DFT results

one Mg atom on unsupported monolayer hexagonal BN containing a Stone-Wales defect, landing site when arriving from above, periodic 72-atom sheet; HSE06+rVV10 on r2SCAN+rVV10 geometries (remark: the atom heals the defect); highest filled level relative to the vacuum (on the atom's side): -4.99 eV; lowest empty level relative to the vacuum (on the atom's side): -1.70 eV
single V atom on freestanding pristine monolayer 1H-WSe₂, as-landed position, N_sheet = 81 with PBC; HSE06+rVV10 on r2SCAN+rVV10 geometries; highest filled level relative to the vacuum (on the atom's side): -4.03 eV; lowest empty level relative to the vacuum (on the atom's side): -3.25 eV